GaPdCa (space group No. 14)
functional: r2SCAN+SOC
remark: doubtful: it includes the strain energy of another functional's geometry
formation energy: -0.77 eV/atom